DFT results

We ran r2SCAN+rVV10 on GeSb2Se4 (R3m, No. 160) (remark: doubtful: it includes the strain energy of another functional's geometry) and found that its total-energy difference E − E_I-4m2 is -70.41 meV/atom.
We ran GFN1-xTB (tight binding) on zinc-blende Sn0.5Ge0.5 and found that its total-energy difference E − E_I-4m2 is 135.3 meV/atom.
We ran PBEsol on wurtzite Si0.5Ge0.5 (P6_3mc, No. 186) (remark: doubtful) and found that its total-energy difference E − E_I-4m2 is -185.0 meV/atom.
When ordered Si0.5Sn0.5 (P6_3/mmc, No. 194) is calculated with PET-OMat-S (machine-learned potential), the total-energy difference E − E_I-4m2 is 7.57 meV/atom.